formula  space group  system  theory  remark  energy difference ΔE relative to the ferromagnetically initialised solution [meV per Cr atom]
CrRbI3  C2/m  magnetic moments reversed on every other (001) plane  WC  doubtful: it includes the strain energy of another functional's geometry  12.14